First-principles data

Task: estimate the r²SCAN+rVV10 result for the reaction HF(g) → F(surface) + 1/2 H2(g) on otherwise bare NiSi(010) slab (Pnma, with b the smallest lattice parameter) carrying 10.6 F adatoms per nm² (1.13 nm² slab cell) (remark: not checked against measurements; a rebuilt layer, which a real surface needn't reach; the starting surface has a lower form).
Answer: ΔEr averaged over coverage from 0 to this value -1.46 eV

Task: estimate the LAK on r²SCAN geometries result for an O atom (bonded to 2 Ga and 1 Zn; 2.00 Å from the defect) at an O vacancy (charge +2; the missing O was bonded to 2 Ga and 1 Zn; nearest metals Ga at 1.6 Å, Zn at 1.9 Å, Zn at 2.5 Å, Ga at 2.8 Å and Zn at 3.1 Å) in am-InGaZnO₄ (remark: such values missed their lab check; a learned potential made the glass; includes a lasting rearrangement of the glass).
Answer: NQCC C_Q for ¹⁷O 4.80 MHz

Q: What does one-shot HSE06 on r²SCAN+rVV10 orbitals and geometries give for a slab model of the orthorhombic Pca21 HfO₂ (100) surface (free-standing, 6 cation layers) (biaxially strained by +1.5%, bare surfaces, polar axis [001]) (remark: not checked against measurements; it may have no barrier to the lower form; only metastable)?
A: The surface energy σ (mean of both faces, relative to the equally strained crystal) is 1.52 J m⁻² and the E_rel (ref. bulk m-phase, P21/c, at zero strain) is 503.2 meV per cation.

Task: estimate the B2GP-PLYP-D3(BJ)//ωB97X-D3(BJ) result for the gas-phase dissociative ionization e⁻ + SiMeF3 → SiF3 + CH3⁺ + 2 e⁻ (remark: not checked against measurements).
Answer: thermochemical onset at 0 K 14.05 eV

Task: estimate the B2GP-PLYP-D3(BJ)//ωB97X-D3(BJ) result for the gas-phase ion-pair formation e⁻ + GeMe(NH2)2 → GeMe(NH2)⁺ + NH2⁻ + e⁻ (remark: not checked against measurements).
Answer: thermochemical onset at 0 K 9.35 eV

Q: What does RPBE on rescaled PBEsol geometries give for a foreign Sn atom on the (0001) crystal face of Ru (P6₃/mmc) (A step (close-packed, square microfacet) of the unreconstructed stepped (01-19) surface, 10.5 Å mean terrace width, A/B steps alternating, 1 Sn every 8.1 Å along the step) (remark: not checked against measurements)?
A: The step binding energy (most stable step site vs. most stable terrace site, positive if the step is favored) is 0.34 eV, the change in step formation energy per unit length when Sn moves from a terrace site to a step site is -41 meV/Å, the base-10 logarithm of the occupation of the most favourable step site relative to the most favourable terrace site (dilute Boltzmann approximation, 25 °C) is 5.7, the base-10 logarithm of the occupation of the most favourable step site relative to the most favourable terrace site (dilute Boltzmann approximation, 200 °C) is 3.6 and the base-10 logarithm of the occupation of the most favourable step site relative to the most favourable terrace site (dilute Boltzmann approximation, 400 °C) is 2.5.

Q: What does HSE06 on r²SCAN geometries give for an O atom (bonded to 3 Ga; 2.67 Å from the defect) at an O vacancy holding one H (charge -1; as H on metal; the missing O was bonded to 3 Ga; nearest metals Ga at 2.1 Å, Ga at 2.2 Å, Ga at 2.3 Å, Ga at 3.1 Å and Ga at 3.7 Å) in indium gallium oxide (amorphous, 1 In per 5 Ga) (remark: such values missed their lab check; a learned potential made the glass; metals trap two of the electrons, and in HSE06 such forms are almost never as stable as charge +1; includes a lasting rearrangement of the glass)?
A: The NQCC C_Q for ¹⁷O is 5.10 MHz.

Q: What does scalar-relativistic PBE0 give for a neutral Li atom interacting with a neutral Ni atom in vacuum (ΔE = E_pair − ΣE_atom, lowest electronic state identified) (remark: not checked against measurements)?
A: The interaction energy ΔE_int at 0.7 Å is 58.93 eV, the interaction energy ΔE_int at 0.8 Å is 33.82 eV, the interaction energy ΔE_int at 0.9 Å is 19.68 eV, the interaction energy ΔE_int at 1 Å is 11.76 eV, the interaction energy ΔE_int at 1.1 Å is 7.294 eV and the interaction energy ΔE_int at 1.2 Å is 4.715 eV.

Task: estimate the transition-state theory on r²SCAN+rVV10 result for the reaction F* + SiMe3(NMe2) → NMe2* + SiMe3F (SiMe3(NMe2) = (dimethylamino)trimethylsilane) on amorphous SiO2 with 4.1 F per nm² (1.45 nm² cell, gas at 10 Pa) (remark: this method missed its lab check on sticking probabilities; one patch of a glass that a learned potential made; the slab has a lower form; with estimated vibrations).
Answer: common logarithm of the net per-site reaction rate in s⁻¹ at 150 °C, competition from other reactions ignored -10.1, common logarithm of the net per-site reaction rate in s⁻¹ at 250 °C, competition from other reactions ignored -8.8, common logarithm of the net per-site reaction rate in s⁻¹ at 350 °C, competition from other reactions ignored -7.9 and common logarithm of the net per-site reaction rate in s⁻¹ at 450 °C, competition from other reactions ignored -7.3

Task: estimate the LAK ΔSCF on r²SCAN geometries result for an O atom (bonded to 3 Hf at 1.98 to 2.31 Å; 4.9 Å from the defect's centre; 4.4 Å into the amorphous HfO2 from the electrode's outer plane) at an O vacancy (4.2 Å into the amorphous HfO2 from the electrode's outer plane) in a stack of TiN(001)/a-HfO₂/TiN(001) MIM structure with 5.2 added oxygen atoms per nm² (remark: atoms' shifts narrowly missed their lab check; one small model of the interface; the stack has a lower, rebuilt form; includes a wider rearrangement of the stack; the oxide's binding energies are probably too high).
Answer: O 1s core-electron binding energy (CEBE) from the Fermi level, with one-line calibration to experiment 530.60 eV

Task: estimate the r²SCAN+rVV10 result for the reaction Ta-O + H2 → Ta-H + H-O of one molecule with one Ta-O bond in Ta₂O₅ in non-crystalline form (at one 1.98 Å bond picked for a low transition state and for a low product, with the attacked Ta bonded to 5 O, and the leaving O to 2 Ta at an angle of 105° to the bond, in the product) (remark: a learned potential made the glass; other bonds change too; reducing the cations instead may be far more favourable; the attacked bond doesn't fully break).
Answer: Bader effective charge of the Ta being attacked 2.87 e, AIM charge on the departing oxygen atom -1.31 e, net atomic charge of the molecule's attacking H from Bader analysis -0.51 e and Bader charge of the transferred hydrogen 0.68 e

Q: What does DD-r²SCAN + one-dimensional multiphonon theory with HSE06 coupling give for S_N in beta-Si₃N₄ (N sublattice position coordinated by 3 Si atoms, mean separation 1.73 Å, total spin magnetization 0 μB (charge state +1), 1 μB (charge state 0)) (remark: one charge is never the lowest (negative U); one vibration describes it poorly; the carrier changes its orbital on the way; from an extrapolated curve; near or past the s-wave limit, so it only shows fast capture; such values missed their lab check badly, and real capture can be far faster)?
A: The direct multiphonon electron capture cross-section at 300 K, charge state +1 is 5.7e-13 cm².